DFT results

| Compound | Space group | Theory | Result |
|---|---|---|---|
| PtZn4 | Cm | G₀W₀@r2SCAN | inelastic mean free path of electrons at 5 eV by G0W0 2.5 nm; lifetime of holes at 2 eV by G0W0 11.5 fs; inelastic mean free path of holes at 2 eV by G0W0 3.7 nm |
| ScSbTe | P4/nmm | G₀W₀@r2SCAN | inelastic mean free path of electrons at 5 eV by G0W0 1.6 nm |